According to r2SCAN+U, Zn6FeGaO9(0001) surface (#194) has an ionization potential of 5.42 eV. At the r²SCAN level, Ca3TbAlTi3O12(010) surface (#7) (remark: 4f levels left out) shows an ionization potential of 6.36 eV. At the r²SCAN level, Li2Mn3Si3O10(10-1) surface (#15) shows an ionization potential of 4.31 eV. According to r2SCAN+rVV10, orthorhombic BiSbSe3(100) surface has an ionization potential of 5.47 eV. According to r2SCAN+rVV10, Fr4SrCdTe4(010) surface (#23) has an ionization potential of 3.84 eV. At the r2SCAN+rVV10 level, the (10-11) surface of alpha-B2O3 (P3121) shows an ionization potential of 8.48 eV. At the r2SCAN+rVV10 level, As3F(0001) surface (#147) shows an ionization potential of 5.68 eV. At the r²SCAN level, RbNiO2(110) surface (#122) shows an ionization potential of 4.28 eV. At the r2SCAN+rVV10 level, BaSn2As2(0001) surface (#166) shows an ionization potential of 4.11 eV. At the r²SCAN level, SrSi8(0001) surface (#164) shows an ionization potential of 2.29 eV. According to r²SCAN, the (10-10) surface of MgPo (P63mc) has an ionization potential of 5.70 eV. At the r²SCAN level, Mg3GaN3(100) surface (#12) shows an ionization potential of 4.14 eV.